r2SCAN meta-GGA run on Hf2Mn5AlB2 in P4/mbm, tetragonal finished: nearest neighbours (Mn–B) = 2.18 Å, nearest neighbours (Mn–Al) = 2.60 Å, nearest neighbours (Hf–B) = 2.62 Å